* H dissolved in Pd with a vacancy fraction of 1000 ppm at T = 25 °C: PBE with harmonic transition-state theory and trapping log10 of the permeability in mol/(m s Pa^½) -8.167
* H in Cu containing 2000 ppm Y at 300 °C: PBE with harmonic transition-state theory and trapping log10 of the permeability in mol/(m s Pa^½) -13.96